DFT results

Calculations on NaSnH (P21/m, monoclinic) with HSE06 yield a calculated minimum direct energy gap of 0.287 eV.

Calculations on Mg7S3SeTe3 (R3m, rhombohedral) with r2SCAN0+SOC yield a calculated minimum direct energy gap of 2.862 eV.

With HSE06, we obtain for Ag2SiSe3 (P21/c, monoclinic) (cell parameters taken from Ag2SiS3) a calculated minimum direct energy gap of 1.950 eV.

Calculations on GeC (P42/mnm) (on the lattice of SiC) with r²SCAN yield a calculated minimum direct energy gap of 2.886 eV.

With HSE06, we obtain for AlSnTe3 (P-31m, trigonal) a calculated minimum direct energy gap of 1.297 eV.

Calculations on Mg4ZnSSeTe3 (Cm) with HSE06 yield a calculated minimum direct energy gap of 2.472 eV.

When unstrained Ga2S3 (Cc) is measured, the band gap is 3.2 eV. With HSE06, we obtain for hexagonal digallium trisulfide (-1% isotropic strain within the (11-20) plane) a calculated minimum direct energy gap of 3.005 eV.

Calculations on ordered Sn0.125Ge0.125Si0.75 (P-42m, tetragonal) (-1.2% isotropic strain within the (001) plane) with TASK yield a calculated minimum direct energy gap of 0.384 eV.

With HSE06, we obtain for Al5N2P3 (Imm2, orthorhombic) a calculated minimum direct energy gap of 0.695 eV and a reciprocal of the direction-averaged inverse hole effective mass of 0.446 m₀.

Calculations on calcium metaniobate (C2/m, monoclinic) (+1% isotropic strain within the (001) plane) with HSEsol yield a calculated minimum direct energy gap of 5.289 eV, a total energy per atom referenced to zero strain of 1.982 meV per atom and a mean in-plane stress σ∥ (positive = tensile) of 2.352 GPa.

With r²SCAN, we obtain for InAl4P5 (Imm2) (+2.25% shear strain between [100] and [001]) a calculated minimum direct energy gap of 1.739 eV.

Calculations on CdAlAsSe (R3m, rhombohedral) with B3PW91 yield a calculated minimum direct energy gap of 2.267 eV.

Calculations on In2Al4P5Sb (P3m1, trigonal) with B3PW91 yield a calculated minimum direct energy gap of 1.700 eV.

In experiments on unstrained In2O3 (bixbyite, Ia-3), the band gap is 2.9 eV. Calculations on diindium trioxide (C2/m, monoclinic) (cell parameters taken from Sc2O3) with DD-RSH-CAM+SOC yield a calculated minimum direct energy gap of 4.069 eV.

Calculations on KRb2CuO2 (I4/mmm, tetragonal) with HSE06 yield a calculated minimum direct energy gap of 2.560 eV.

With rSCAN, we obtain for Rb2SeBr4 (I4/mmm, tetragonal) (-1% isotropic strain within the (110) plane) a calculated minimum direct energy gap of 2.110 eV.